Calculated properties

Task: estimate the HSE06 on r²SCAN geometries result for a Zn atom (neighbours O at 1.94, 1.97, 1.99 and 2.04 Å; nearest metal Ga at 2.80 Å; 5.52 Å from the defect) at an O vacancy holding one H (charge 0; as H on metal; the missing O was bonded to 1 In, 1 Ga and 2 Zn; nearest metals Ga at 1.9 Å, Zn at 2.4 Å, Zn at 2.5 Å, In at 2.9 Å and Ga at 3.4 Å) in amorphous InGaZnO4 (cooled at 270 K/ps) (remark: not checked against measurements; a learned potential made the glass; the isotropic part lacks core polarization; this form is never the stable one in HSE06).
Answer: isotropic ⁶⁷Zn hyperfine coupling constant -2.6 MHz, smallest-magnitude ⁶⁷Zn A-tensor principal component 1.5 MHz, ⁶⁷Zn hyperfine principal value (intermediate in magnitude) -4.2 MHz and largest-magnitude ⁶⁷Zn A-tensor principal component -5.0 MHz